Computed values

Y5Bi4Te [I4/m]
functional: DFT-PBEsol
remark: doubtful
near-Fermi-level density of states (DOS, window half-width ≈ 0.4 eV): 0.307 states/eV per atom